{"compound": "BaSr2CaSe4 (barium strontium calcium selenide)", "space_group": "#65", "method": "DFT-r2SCAN", "first-shell Sr bond distance (max.) [Å]": 3.146}